Simulation summary

r2SCAN+rVV10 predicts that wurtzite AlN with Ti on 8.33% of the cation sites and C on 8.33% of the anion sites (stress-free, one quasi-random Al44Ti4C4N44 cell, uniform polarization reversal through the layered hexagonal structure) (remark: this method missed its lab check; real films switch at far lower fields) has a forward-switching intrinsic E_c, from the steepest gradient of the energy–polarization path of 24.1 MV/cm and an intrinsic E_c from the steepest slope of the path (backward) of 22.8 MV/cm.
PBEsol predicts that polar Pca2₁ HfO2 containing Y on 12.5% of cation sites together with compensating O-site vacancies on 3.12% of O sites ((001) layer under equibiaxial strain of 0%, one Hf28Y4O62 special quasi-random cell, domain-wall-free switching with interchange of spacer and polar sublayers) (remark: the same calculation in r2SCAN+rVV10 missed its lab check; real films switch at far lower fields) has a forward-switching intrinsic E_c, from the steepest gradient of the energy–polarization path of 8.6 MV/cm and an intrinsic E_c from the steepest slope of the path (backward) of 2.7 MV/cm.
LDA predicts that O-substituted wurtzite Al0.75Sc0.25N (anion-site fraction 6.25%) with compensating cation vacancies (cation-site fraction 2.08%) (biaxially strained (+2%) (0001) film, single Al35Sc12N45O3 SQS, coherent polarization reversal through the layered hexagonal phase) (remark: the same calculation in r2SCAN+rVV10 missed its lab check; real films switch at far lower fields) has a forward-switching intrinsic E_c, from the steepest gradient of the energy–polarization path of 15.3 MV/cm and an intrinsic E_c from the steepest slope of the path (backward) of 14.0 MV/cm.
r2SCAN+rVV10 gives polar Pca2₁ HfO2 containing Nd on 6.25% of cation sites together with compensating O-site vacancies on 1.56% of O sites ((001) film, -2% biaxial strain, Hf30Nd2O63 SQS cell, homogeneous polarization switching via Pbcm with O crossing the cation planes) (remark: this method missed its lab check; real films switch at far lower fields) a forward-switching intrinsic E_c, from the steepest gradient of the energy–polarization path of 18.9 MV/cm and an intrinsic E_c from the steepest slope of the path (backward) of 17.6 MV/cm.
r2SCAN gives wurtzite AlN co-doped with Zn (16.7% of cation sites) and Si (16.7% of cation sites) (biaxially strained (-2%) (0001) film, single Al32Zn8Si8N48 SQS, coherent polarization reversal through the layered hexagonal phase) (remark: the same calculation in r2SCAN+rVV10 missed its lab check; real films switch at far lower fields) a forward-switching intrinsic E_c, from the steepest gradient of the energy–polarization path of 54.6 MV/cm and an intrinsic E_c from the steepest slope of the path (backward) of 56.3 MV/cm.
r2SCAN+rVV10 predicts that polar Pca2₁ HfO2 containing Y on 6.25% of cation sites together with compensating O-site vacancies on 1.56% of O sites ((111) layer under equibiaxial strain of 0%, one Hf30Y2O63 special quasi-random cell, domain-wall-free switching with interchange of spacer and polar sublayers) (remark: this method missed its lab check; real films switch at far lower fields) has a forward-switching intrinsic E_c, from the steepest gradient of the energy–polarization path of 15.0 MV/cm and an intrinsic E_c from the steepest slope of the path (backward) of 12.1 MV/cm.
r2SCAN gives wurtzite BeO with Zn on 25% of the cation sites (stress-free, one quasi-random Be36Zn12O48 cell, uniform polarization reversal through the layered hexagonal structure) (remark: the same calculation in r2SCAN+rVV10 missed its lab check; real films switch at far lower fields) a forward-switching intrinsic E_c, from the steepest gradient of the energy–polarization path of 41.2 MV/cm and an intrinsic E_c from the steepest slope of the path (backward) of 40.6 MV/cm.
r2SCAN predicts that polar Pca2₁ HfO2 containing Gd on 6.25% of cation sites together with compensating O-site vacancies on 1.56% of O sites ((001) layer under equibiaxial strain of -1%, one Hf30Gd2O63 special quasi-random cell, domain-wall-free switching with interchange of spacer and polar sublayers) (remark: the same calculation in r2SCAN+rVV10 missed its lab check; real films switch at far lower fields) has a forward-switching intrinsic E_c, from the steepest gradient of the energy–polarization path of 14.9 MV/cm and an intrinsic E_c from the steepest slope of the path (backward) of 9.7 MV/cm.